Computed values

| Crystal | Space group | System | Method | Vacuum work function [eV] |
|---|---|---|---|---|
| GaNbTaC | P63mc | (0001) surface, top layer Ga, then Nb | r²SCAN | 4.3 |
| Rh3In2S2 | R-3m | (0001) surface, ending in half a plane of In over S | r²SCAN | 4.7 |
| Al2FeMn | Pmmm | (0 0 1) surface, top layer Al, then Fe | r²SCAN | 3.7 |
| D0c AlPt3 | - | (1 1 0) surface, top layer Pt, then 2 Pt | r²SCAN | 5.3 |
| CuPtSr2P2 | P-6m2 | (10-12) surface, top layer PtP, then 2 Sr | r²SCAN | 3.7 |
| Au3BaGe | P4/nmm | (0 0 1) surface, top layer Au, then 2 Ba | r²SCAN | 3.2 |
| Sr8N4S | F-43m | (3 1 1) surface, top layer a half layer of Sr, then Sr and Sr | r2SCAN+rVV10 | 2.2 |
| Cu2RhHf | I4/mmm | (1 1 2) surface, top layer Cu2RhHf, then Cu2RhHf | r²SCAN | 4.5 |
| tetrataenite (NiFe) | - | (1 0 0) surface, top layer Ni, then Fe | r²SCAN | 4.3 |
| Ca3LaIr | C2/m | (001) surface, ending in Ca over La | r²SCAN | 2.7 |
| TiTa3C4 | Pm-3m | (100) surface, ending in Ta2C2 over TiTaC2 | r²SCAN | 3.5 |
| NiLaO3 | Pnma | (0 1 0) surface, top layer a half layer of O, then LaO | r²SCAN | 5.0 |
| PtMgCe | P-62m | (0001) surface, top layer Mg3Pt2, then Ce3Pt | r²SCAN | 3.5 |
| Fe3VZr2 | R-3m | (0001) surface, top layer Zr, then V | r²SCAN | 3.5 |
| Sc3P2 | Pnma | (0 0 1) surface, top layer Sc, then Sc and P | r²SCAN | 3.5 |
| MoMg2B6 | P6/mmm | (11-21) surface, top layer 3 B, then Mg2Mo | r²SCAN | 4.1 |